Calculated properties

We ran r²SCAN, against HSE06's band edges on a Pd substitutional on Sc in S3Sc2 in No. 70 and found that its E_C − E_D is 1.09 eV, its acceptor energy level E_A measured from the top of the valence band is 1.41 eV and its deepest defect transition level, from the nearer of the VBM and CBM is 0.90 eV. We ran a hydrogen-like model (on r²SCAN's band mass) on the Cu interstitial in In4O9Sc2 in No. 165 (remark: a hydrogen-like estimate) and found that its E_C − E_D is 0.02 eV. We ran r²SCAN, against HSE06's band edges on a Lu substitutional on Sr in Ga6O14Sr5 in No. 14 and found that its E_C − E_D is 0.34 eV and its deepest defect transition level, from the nearer of the VBM and CBM is 0.34 eV. We ran r²SCAN, against HSE06's band edges on a vanadium substitutional on In in InS in No. 58 and found that its E_C − E_D is 1.83 eV, its acceptor energy level E_A measured from the top of the valence band is 1.55 eV and its deepest defect transition level, from the nearer of the VBM and CBM is 0.65 eV.